Simulation summary

Li2Ni5MnO8 (P4122, No. 91); r2SCAN+U; modulus of rigidity 96 GPa; elastic modulus 243 GPa
Li2V3O5 (P42/m, No. 84); r2SCAN+U; modulus of rigidity 102 GPa; elastic modulus 254 GPa
Sr2IrO5 (Pnma, No. 62); DFT-r2SCAN; modulus of rigidity 56 GPa; elastic modulus 142 GPa
PrCo3Cu2 (P6/mmm, No. 191); DFT-r2SCAN; modulus of rigidity 50 GPa; elastic modulus 130 GPa
MgVCoPd5 (P4/mmm, No. 123); DFT-PBEsol; modulus of rigidity 83 GPa; elastic modulus 215 GPa
Fe3B (P42/n, No. 86); DFT-r2SCAN; modulus of rigidity 105 GPa; elastic modulus 270 GPa [observed: Fe3B (amorphous): Young's modulus 185 GPa (at magnetic saturation)]
Ba4Zn3Fe2Si3O16 (P1, No. 1); DFT-r2SCAN; modulus of rigidity 35 GPa; elastic modulus 91 GPa
BiRu2O6 (P-31m, No. 162); DFT-r2SCAN; modulus of rigidity 63 GPa; elastic modulus 166 GPa